DFT results

## WMoTeSe₃ [Pmn2₁], temperature: 300
r2SCAN+rVV10 results
r2SCAN Boltzmann-transport lattice thermal conductivity κl along the best-conducting direction at 300 K: 36.94 W/(m K)
Tr(κL)/3 of the isotopically pure material at 300 K (BTE, r2SCAN functional): 24.14 W/(m K)
four-phonon scattering fraction for heat-carrying modes at 300 K from the Boltzmann transport equation with r2SCAN: 2.0 %
κ-weighted median phonon MFP (r2SCAN, BTE, 300 K): 153.3 nm
BTE-calculated LTC along the a axis at 300 K using r2SCAN: 36.94 W/(m K)
b-axis lattice thermal conductivity at 300 K from the Boltzmann transport equation with r2SCAN: 29.77 W/(m K)